{"compound": "InGaZnO₄ (amorphous, low density, 5.53 g/cm³)", "system": "Zn atom (neighbours O at 1.88, 1.92 and 1.93 Å; nearest metal In at 3.09 Å; 2.01 Å from the defect) at an O vacancy (charge +1; the missing O was bonded to 1 In, 1 Ga and 2 Zn; nearest metals Ga at 1.8 Å, Zn at 2.0 Å, In at 2.3 Å, Zn at 2.6 Å and Ga at 3.5 Å)", "method": "HSE06 on r²SCAN geometries", "remark": "not checked against measurements; a learned potential made the glass; the isotropic part lacks core polarization; this form is never the stable one in HSE06", "isotropic ⁶⁷Zn hyperfine coupling [MHz]": 141, "principal ⁶⁷Zn hyperfine value (smallest in size) [MHz]": 133, "principal ⁶⁷Zn hyperfine value (middle in size) [MHz]": 134, "principal ⁶⁷Zn hyperfine value (largest in size) [MHz]": 155}